Simulation summary

| Formula | Case | Theory | Remark | Result |
|---|---|---|---|---|
| Al(CH3)2ClF(ads) → Al(CH3)ClF(ads) + CH3(ads) on Al3Ti(110) with Al termination | - | rev-vdW-DF2 | this method missed its lab check | forward activation barrier from the adsorbed reactant 0.88 eV |
| clean Si(100)-p(2×2) with buckled dimers | N atom (in C6H18N3Sn; bonded to 2 C and Sn) of reacted Sn(NMe2)4 (split into C6H18N3Sn (on Si) and C2H6N (on Si)), surface concentration Γ = 0.85 nm⁻² | r2SCAN ΔSCF on r2SCAN+rVV10 geometries | not checked against measurements; other products may be lower | N 1s BE shift vs. N bonded to 2 C and Sn in Sn(NMe2)4(g) -0.25 eV; initial-state N 1s binding-energy shift vs. N bound to 2 C and Sn in gas-phase TDMASn 1.10 eV; final-state (screening) part of the N 1s shift (relative to N bonded to 2 C and Sn in gaseous Sn(NMe2)4) -1.35 eV |
| bare W(110) slab | Cl atom (in Cl3MoO; bonded to Mo, and to 2 W of the surface) of the adsorbed product of the step MoOCl4 → MoOCl3* + Cl*, surface concentration Γ = 0.88 nm⁻² | r2SCAN on r2SCAN+rVV10 geometries | not fully relaxed in its magnetic state; the product may have lower forms | ground-state Bader charge of Cl -0.62 e; Cl Bader charge (core-hole state, incl. hole charge) -0.08 e; Bader electron gain ΔN of the adsorbate in response to core ionization (overestimates the transferred charge) 0.61 |
| conversion of adsorbed ScI2 and adsorbed hydrogen into adsorbed ScI and adsorbed HI on Al/Sc-terminated Al3Sc(111) | - | harmonic transition-state theory on r2SCAN+rVV10//rev-vdW-DF2 | the same calculation in rev-vdW-DF2 missed its lab check on barriers; no saddle, and the path may rise further | log10 k_fwd (s⁻¹ per site, unit coverages) at 200 °C -16.0; log10 k_fwd (s⁻¹ per site, unit coverages) at 300 °C -10.7; log10 k_fwd (s⁻¹ per site, unit coverages) at 400 °C -6.9 |